Computed values

Task: estimate the r2SCAN+U result for tetragonal LiCuFeSnS4 in I-4, #82.
Answer: magnetic moment per atom 0.00 μB per atom

Task: estimate the r2SCAN+rVV10 result for rhombohedral Rb11Ag3O5 in R3m, #160.
Answer: magnetic moment per atom 0.00 μB per atom

Task: estimate the SCAN result for cubic ScIr3H in Pm-3m, #221.
Answer: magnetic moment per atom 0.00 μB per atom

Q: What does DFT (r2SCAN) give for rhombohedral NbIr2B2 in R3m, #160?
A: The magnetic moment per atom is 0.00 μB per atom.

Task: estimate the DFT (r2SCAN) result for tetragonal MoZn2Ga in P4/mmm, #123 (remark: the magnetic order is undecided).
Answer: magnetic moment per atom 0.13 μB per atom

Q: What does hybrid DFT (HSE06) give for hexagonal BaZnH(BO3) in P-6, #174?
A: The magnetic moment per atom is 0.00 μB per atom.

Q: What does DFT (r2SCAN) give for hexagonal TaNbMoB6 in P-6m2, #187 (remark: the magnetic order is undecided)?
A: The magnetic moment per atom is 0.00 μB per atom.

Task: estimate the DFT (r2SCAN) result for rhombohedral Ba3SiO in R-3, #148 (remark: the magnetic order is undecided).
Answer: magnetic moment per atom 0.00 μB per atom

Q: What does r2SCAN+rVV10 give for rhombohedral BaTiO3 in R3m?
A: The magnetic moment per atom is 0.00 μB per atom.

Task: estimate the DFT (r2SCAN) result for hexagonal W3Ni3B2 in P-62m, #189.
Answer: magnetic moment per atom 0.00 μB per atom

Task: estimate the DFT (r2SCAN) result for hexagonal Mg3In2B2 in P-6m2, #187.
Answer: magnetic moment per atom 0.00 μB per atom

Q: What does r2SCAN+rVV10 give for orthorhombic AsSF in P212121, #19?
A: The magnetic moment per atom is 0.00 μB per atom.

Task: estimate the r2SCANh result for Zn2TiO4 in Imma.
Answer: magnetic moment per atom 0.00 μB per atom

Task: estimate the DFT (PBEsol) result for monoclinic YMn2H in C2/m, #12.
Answer: magnetic moment per atom 0.33 μB per atom

Task: estimate the DFT (r2SCAN) result for rhombohedral In8Pb2Sn in R-3m, #166.
Answer: magnetic moment per atom 0.00 μB per atom

Task: estimate the DFT (r2SCAN) result for hexagonal Ba3PbO in P63/mmc, #194.
Answer: magnetic moment per atom 0.00 μB per atom